Simulation summary

transition-state theory on optB88-vdW//r2SCAN+rVV10 (no better than guessing on published processes) gives the initial uptake of bis(cyclopentadienyl)ruthenium with no inhibitor on clean Cu(111) vs. SiOCH modelled as methylated a-SiO₂ with 2.8 Si-CH₃/nm² and 1.4 OH/nm² (precursor pressure at the surface 10 Pa) (remark: r2SCAN+rVV10 missed its lab check on sticking probabilities; first steps on ideal surfaces, not a film's selectivity; one patch of a glass that a learned potential made; the slab may have a lower form; this approach missed its lab check on selectivity; uptake on Cu(111) may be too high; uptake on SiOCH may be too low) a log10 of the uptake rate on Cu(111) over that on SiOCH (150 °C) of 11.2, a log10 of the uptake rate on Cu(111) over that on SiOCH (250 °C) of 8.3 and a log10 of the uptake rate on Cu(111) over that on SiOCH (350 °C) of 6.5.